F/Ge(100)-(2×1) with F-Ge-Ge-F dimers, etch step (*Ge)2(*GeF)GeF + Cl2(g) → (*Ge)2GeClF + *GeClF (Cl2 breaking the Ge-Ge dimer bond), 1.28 nm² cell / HSE06-D3(BJ)//r2SCAN+rVV10 (remark: its k-points omit Γ, so the gap may be too wide) / theoretical electronic band gap of the thin slab prior to the step, with surface states included 1.75 eV / position of the slab's highest filled level prior to reaction, with the vacuum level set to zero -7.59 eV / lowest unoccupied level of the slab relative to the vacuum level before reaction -5.84 eV / theoretical electronic gap of the thin slab model with surface-bound products, counting surface states 1.73 eV